At the r²SCAN+rVV10 level, USe2Cl2 (C2/m, No. 12) shows a U 6d electron count per atom (filled states) of 2.2, a U 5f electron count per atom (filled states) of 2.9, an occupied U 5f band centre relative to the VBM of -0.50 eV, a Se 4p electron count per atom (filled states) of 4.1, an occupied Se 4p band centre relative to the VBM of -2.51 eV and a Cl 3p electron count per atom (filled states) of 5.3.